DFT results

We ran PBEsol on r²SCAN geometries on Os on Mo's site in Mo3Al [Pm-3n] (rich limits set by the pure elements or spontaneous vacancies, ignoring other compounds) (remark: not checked against measurements) and found that its heat of solution of bulk osmium at the Mo-rich limit is 0.30 eV and its heat of solution of bulk osmium at the Al-rich limit is -0.02 eV.

When a regular Si-O bond near the interface of SiO2 on Si0.5Ge0.5(001) strained to Si (0.6 Å into the Si0.5Ge0.5 from interface 1, total charge 0, reaction: Si-O + H2O → Si-OH + H-O) is calculated with DFT-HSE06 (remark: one path at one site in one model; not checked against measurements), the ΔE‡ (forward) is 1.58 eV, the backward barrier is 0.57 eV and the energy change of the reaction (products minus reactants) is 1.00 eV.

We ran LAK on r²SCAN geometries on an O atom (bonded to 3 In and 1 Zn; 3.88 Å from the defect) at an O vacancy holding two H (charge +2; as one H on metal and a hydroxyl; the missing O was bonded to 4 In; nearest metals In at 1.9 Å, In at 2.0 Å, In at 2.4 Å, In at 2.6 Å and In at 3.3 Å) in amorphous In-Zn mixed oxide with a molar In-to-Zn ratio of 2:1 (remark: such values missed their lab check; a learned potential made the glass; includes a lasting rearrangement of the glass) and found that its electric quadrupole coupling constant C_Q of the O-17 nucleus is 3.18 MHz.

We ran DFT-r2SCAN on a Ga atom (bonded to 5 O at 1.83 to 2.08 Å) in amorphous In-Ga-Zn oxide (In:Ga:Zn = 3:2:1) (defect-free, quenched sample 5) (remark: such values missed their lab check; a learned potential made the glass) and found that its ⁷¹Ga C_Q is -28.6 MHz and its EFG asymmetry parameter η is 0.32.